First-principles data

[r²SCAN] ScO2 (C2/m): shortest distance from Sc to another atom = 2.111 Å